{"compound": "V2N", "space_group": "I41/amd", "method": "DFT (PBEsol)", "density of electronic states g(E) within roughly 0.2 eV on either side of the Fermi level [states/eV per atom]": 0.883}
{"compound": "ZrRuSi", "space_group": "P-62m", "system": "pressurized to 3 GPa", "method": "DFT (LDA)", "density of electronic states g(E) within roughly 0.2 eV on either side of the Fermi level [states/eV per atom]": 0.439}